* F3 In1 Mn1 (100) (Ama2, #40), 4.1 Å film: HSEsol (remark: not the ground state) electron affinity 2.37 eV
* Cl4 Hg1 In2 Pb1 (010) (C2/m, #12), 4.3 Å film: hybrid DFT (HSE06) electron affinity 2.57 eV
* lanthanum oxybromide (LaOBr) (P4/nmm, #129), (101) surface, 14.3 Å film: MS-PBEl electron affinity 0.84 eV
* H1 Rh1 S2 (Pmn2_1, #31), 2D slab, 1 layer: DFT (LDA) electron affinity 4.88 eV
* Ge5 Si1 (10-11) (P-62m, #189), 8.8 Å film, hydrogen-capped: HSEsol electron affinity 3.08 eV
* NaIn2I3 (Immm), (001) surface, 21.5 Å film: DFT (LDA) electron affinity 3.53 eV
* Cs4 Ir1 O4 (010) (C2/m, #12), 6.7 Å film: DFT-PBEsol electron affinity 0.87 eV
* lanthanum zinc titanate (La2ZnTiO6) (P2_1/c, #14), (010) surface, 11.2 Å film: DFT (r2SCAN) electron affinity 2.61 eV
* bismuth indate (BiInO3) (Pnma, #62), (001) surface, 11.2 Å film: hybrid DFT (HSE06) electron affinity 2.27 eV
* In3Al2P4As (C2), (100) surface, 18.2 Å film: DFT-PBEsol electron affinity 3.96 eV
* In2BPAs2 (Imm2), (100) surface, 7.6 Å film: v2-sregTM electron affinity 4.46 eV
* HfZrS2Se2 (Cm), sheet, 2 layers: sX-LDA (remark: doubtful) electron affinity 5.34 eV
* Ge1 Mg2 O8 Sn2 (100) (C2/m, #12), 15.0 Å film: HISS electron affinity 2.70 eV
* Au1 Ba2 Br1 O2 (11-20) (R-3m, #166), 4.3 Å film: DFT (r2SCAN) electron affinity 0.91 eV
* Ac2S2Te (P-3m1), (10-11) surface, 11.1 Å film: rev-vdW-DF2 electron affinity 2.28 eV
* Ag1 Cl3 Mg1 (11-20) (R-3, #148), 13.0 Å film: DFT-PBEsol electron affinity 4.09 eV